DFT results

Task: estimate the TPSS result for cubic Laves phase TiCr2.
Answer: theoretical bandgap 0.00 eV

Task: estimate the HISS result for MoPt2-type VNi2 (under biaxial strain of +1.2% in the (001) plane).
Answer: theoretical bandgap 0.00 eV

Task: estimate the DFT (LDA) result for Na4GaCl5 (sodium gallium chloride) in C2/m, monoclinic (+2% equibiaxial strain in (001), other strain components zero).
Answer: theoretical bandgap 3.72 eV

Task: estimate the HSE06+D3 result for C16H11N3 in P-1, triclinic (under an applied pressure of 4 GPa).
Answer: theoretical bandgap 2.22 eV